Simulation summary

Within r²SCAN, HfZr2PdNi3Sb4 (Pm) is found to have an a-axis lattice constant of 6.798 Å, a b of 4.195 Å, a c lattice constant of 7.468 Å, a D_calc of 8.824 g/cc, a nearest-neighbor distance averaged over all atoms of 2.593 Å and a conventional unit cell angle β of 92.61 °. Within RPA@r²SCAN, wurtzite mercuric sulfide (P6_3mc) is found to have a ΔE_f of -0.23 eV atom⁻¹. In the lab, HgS (α (cinnabar), P3121) shows a formation enthalpy of -58.2 kJ/mol, or -0.302 eV/atom (298 K). Within GGA-PBEsol, NaCl-type strontia (+1% (110) biaxial strain) is found to have a computed smallest direct gap of 3.267 eV. When unstrained SrO (NaCl type, Fm-3m) is measured, the smallest direct gap is 5.79 eV (single crystal, 2 K, direct gap at X point). Within RPA@r²SCAN, IrPb2 (Fm-3m) is found to have a ΔE_f of 0.13 eV atom⁻¹. cobalt carbodiimide (CoCN2) (P6_3/mmc) was studied in GGA-PBEsol, where its elastic constant C33 equals 592.5 GPa, its elastic constant C44 equals 58.39 GPa, its VRH Poisson's ratio equals 0.332, its longitudinal wave speed c_L in a polycrystal equals 7.725 km s⁻¹, its polycrystalline transverse sound velocity equals 3.876 km s⁻¹ and its Debye temperature from elastic constants equals 632.8 K. Within r²SCAN, PdPtAu7 (P-31m) is found to have a D_calc of 18.28 g/cc, a nearest-neighbor distance averaged over all atoms of 2.858 Å, an a-axis lattice constant of 5.006 Å, a c lattice constant of 14.06 Å and an average of the 12 shortest interatomic distances from the Pt site of 2.878 Å. HgBi2O4 (C2/m) was studied in GGA-PBEsol, where its V/N equals 18.6 A^3/atom. CoNi5Ir (I4mm) was studied in PET-OMat-S (machine-learned potential) (remark: without LO-TO splitting), where its highest Γ-point phonon frequency equals 273 cm⁻¹. C3N (Cmmm) was studied in HSE12s, where its computed band gap E_g equals 0.00 eV. Within r²SCAN+D3(BJ), fluorine (F) (R-3m) (remark: doubtful: two programs disagree under rVV10) is found to have an electron band mass of 1.71 m₀. Sc4PSeS2 (Imma) (Imma ordered phase, 46% dissimilar pairs) was studied in PET-OMat-S (machine-learned potential), where its V/N equals 18.8 A^3/atom. WMo5N3 (P3m1) was studied in GGA-PBEsol, where its average DOS within approximately ±0.2 eV of the Fermi level equals 0.550 states/eV per atom. ScAuSn5 (P4/mmm) (constrained to the ScAuIn5 lattice) was studied in HSE06, where its computed band gap E_g equals 0.00 eV. SrMgGe4 (P6/mmm) was studied in r²SCAN (remark: doubtful), where its average DOS within approximately ±0.2 eV of the Fermi level equals 0.346 states/eV per atom. Zn2TiSe4 (I-42m) was studied in evGW0@PBEsol, where its computed band gap E_g equals 2.46 eV. bismuthinite (bismuth(III) sulfide) was studied in r²SCAN+D3(BJ), where its hole effective mass (harmonic mean over directions) equals 1.756 m₀. Within r²SCAN, scheelite-type calcium molybdate (I4_1/a) is found to have an elastic constant C33 of 133.5 GPa, an elastic constant C44 of 37.70 GPa, a VRH Poisson's ratio of 0.291, a longitudinal wave speed c_L in a polycrystal of 5.738 km s⁻¹, a polycrystalline transverse sound velocity of 3.113 km s⁻¹ and a Debye temperature from elastic constants of 439.7 K. In the lab, it shows a C33 of 126 GPa (single crystal, 293 K), a C44 of 36.9 GPa (single crystal, 293 K), a Poisson's ratio of 0.29, a longitudinal speed of sound of 5.601 km/s (tetragonal, single crystal, 298 K, Hill average of single-crystal constants, adiabatic, ultrasonic pulse), a transverse speed of sound of 3.06 km/s (293 K, Hill average from single-crystal elastic constants) and a Debye temperature of 432.8 K (298 K, from elastic constants, Hill average from single-crystal elastic constants, ultrasonic pulse). güggenite (MgCu2O3) (uniaxial [100] strain of +1%, laterally clamped) was studied in r²SCAN, where its strain energy equals 0.860 meV per atom and its σ_uniaxial (tensile > 0) equals 3.360 GPa. Within HISS, CoPtCu6 (P-6m2) is found to have a computed band gap E_g of 0.00 eV. Within r²SCAN, Au4CuBi4 (I-42m) (P = 4 GPa) is found to have an a-axis lattice constant of 5.940 Å, a c lattice constant of 11.79 Å, a D_calc of 13.47 g/cc, a nearest-neighbor distance averaged over all atoms of 2.638 Å, a distance from copper to the closest atom in its first coordination shell of 2.554 Å and a distance from copper to the furthest atom in its first coordination sphere of 2.743 Å. Within r²SCAN, HfNb2MoC4 (C2/m) (-1.5% [001] uniaxial strain) is found to have an a-axis lattice constant of 10.54 Å, a b of 3.177 Å, a c lattice constant of 5.430 Å, a D_calc of 9.423 g/cc, a nearest-neighbor distance averaged over all atoms of 2.213 Å and a distance from niobium to the closest atom in its first coordination shell of 2.194 Å. Within PBEsol+DMFT, FeMnCo2Pt8 (P-31m) is found to have a largest paramagnetic-state d-shell local moment at long times of 3.872 μB and a highest instantaneous on-site magnetic moment of the d electrons of 3.987 μB. monoclinic tungsten violet oxide was studied in HSE06, where its computed band gap E_g equals 0.00 eV. Within r²SCAN, Cu2ZnSiS4 (Ama2) is found to have a hole effective mass (harmonic mean over directions) of 0.603 m₀.